Calculated properties

When La6Zn4AlIn (I4/mmm) is calculated with DFT (PBEsol), the bulk modulus B0 is 53 GPa.

When TaMoRu3Co3 (P4mm) is calculated with DFT (PBEsol), the bulk modulus B0 is 295 GPa.

We ran DFT (PBEsol) on Ti4MgC2P (P-6m2) and found that its bulk modulus B0 is 126 GPa.

When Pb3SrO4 (Cmmm) is calculated with MACE-MPA-0 (machine-learned potential), the bulk modulus B0 is 89 GPa.

When Y6NbSe12 (R-3) is calculated with MACE-MPA-0 (machine-learned potential), the bulk modulus B0 is 43 GPa.

When Ta5Mo (C2/m) is calculated with PET-OMat-S (machine-learned potential), the bulk modulus B0 is 196 GPa.

When Sc4Zr2ZnGaC2 (I4/mmm) is calculated with DFT (PBEsol), the bulk modulus B0 is 118 GPa.

We ran rVV10 on HfTi2S4Se2 (P-3m1) and found that its bulk modulus B0 is 39 GPa.

We ran EAM (force field) on Pd3Al (I4/mcm) (remark: doubtful) and found that its bulk modulus B0 is 153 GPa.

We ran DFT (PBEsol) on PtNi3Ge2Si2 (Amm2) and found that its bulk modulus B0 is 173 GPa.

We ran PET-OMat-S (machine-learned potential) on HfZr2WN4 (P2/m) and found that its bulk modulus B0 is 273 GPa.

When In4GaNAs4 (I-4) is calculated with PET-OMAD-S (machine-learned potential), the bulk modulus B0 is 65 GPa.

When GaAl2BAs4 (P3m1) is calculated with GFN1-xTB (tight binding), the bulk modulus B0 is 79 GPa.

When MnAlSn (Pnma) is calculated with DFT (PBEsol), the bulk modulus B0 is 138 GPa.

We ran DFT (PBEsol) on ScAlO3 (R-3) and found that its bulk modulus B0 is 209 GPa. In the lab, ScAlO3 (orthorhombic perovskite, Pnma) shows a bulk modulus of 232 GPa (298 K).

We ran DFT (PBEsol) on ZrGe2C3 (Imm2) and found that its bulk modulus B0 is 161 GPa.